compound & symmetry & system & method & theoretical band gap [eV] & observed \\
\hline
K2ReH9 & P-62m & on the r2SCAN structure & GLLB-SC & 8.87 & - \\
MnYO$_{3}$ & P6$_{3}$cm & based on the r²SCAN + U crystal structure & r2SCANh & 2.04 & optical gap = 1.28 eV (hexagonal, single crystal, 298 K, absorption edge) \\